Simulation summary

We ran r²SCAN on orthorhombic WPt in #51 and found that its median phonon energy weighted by contribution to the resistivity at 77 K is 16 meV. We ran r²SCAN on D03 PrMg<sub>3</sub> and found that its median phonon energy weighted by contribution to the resistivity at 77 K is 8.4 meV. We ran r²SCAN on Co2Al2Ge in P-3m1 and found that its median phonon energy weighted by contribution to the resistivity at 77 K is 20 meV. We ran r²SCAN on orthorhombic Zr<sub>3</sub>AlN in #63 and found that its median phonon energy weighted by contribution to the resistivity at 77 K is 18 meV.